Computed values

Calculations on SiFI2 on Si-terminated MnP-type RhSi(011), axes b < a < c with rev-vdW-DF2 (remark: some starts fell apart, so it may be short-lived) yield a shortest interfacial Si–Rh bond, adsorbate Si to surface Rh of 2.27 Å, a shortest interfacial I–Si bond, adsorbate I to surface Si of 2.75 Å, a F-Si bond length of the adsorbed species of 1.62 Å and a longest intra-adsorbate Si-I bond length of 2.79 Å.

Calculations on SiH2Cl2/Rh(111), clean surface (coverage 1.01 per nm², reacted: split into SiCl2 (on Rh) and 2 × H (on Rh), 2 Si-H bonds opened) with vdW-DF2 yield a closest bonding distance of adsorbate Si to surface Rh of 2.33 Å.